Computed values

When the reaction La-O + HCl → La-Cl + H-O of one molecule with one La-O bond in amorphous La2O3 (at one 2.46 Å bond picked as typical, with the attacked La bonded to 7 O, and the leaving O to 4 La at angles of 104°, 106° and 135° to the bond, in the product) is calculated with r2SCAN+rVV10 (remark: a learned potential made the glass; other bonds change too; the molecule falls apart with no barrier; the attacked bond doesn't fully break), the QTAIM charge of the attacked La center is 2.10 e, the AIM charge on the departing oxygen atom is -1.33 e, the q_Bader(Cl of the molecule) is -0.78 e and the QTAIM charge of the transferred H atom is 0.55 e.
We ran r2SCAN+rVV10 on the reaction La-O + HCl → La-Cl + H-O of one molecule with one La-O bond in La2Si2O7 with an amorphous structure (at one 2.41 Å La–O bond chosen for a low-energy transition state, attacked La bonded to 7 O, leaving O bonded to 1 Si and 2 La at 97° and 121° to that bond, in the product) (remark: a learned potential made the glass; other bonds change too; the molecule falls apart with no barrier; the attacked bond doesn't fully break) and found that its QTAIM charge of the attacked La center is 2.23 e, its AIM charge on the departing oxygen atom is -1.48 e, its q_Bader(Cl of the molecule) is -0.75 e and its QTAIM charge of the transferred H atom is 0.63 e.
We ran r2SCAN+rVV10 on the reaction La-O + H2 → La-H + H-O of one molecule with one La-O bond in LaAlO3 with an amorphous structure (at one 2.22 Å bond picked for a low product, with the attacked La bonded to 6 O, and the leaving O to 3 La at angles of 118° and 127° to the bond, with the molecule beside it, before it reacts) (remark: a learned potential made the glass) and found that its QTAIM charge of the attacked La center is 2.16 e, its AIM charge on the departing oxygen atom is -1.33 e, its Bader charge of the molecule-derived attacking H is -0.07 e and its QTAIM charge of the transferred H atom is 0.05 e.